According to r²SCAN, ordered LaCuAl2.5Ga0.5 (Amm2, #38) has a B0 of 87 GPa.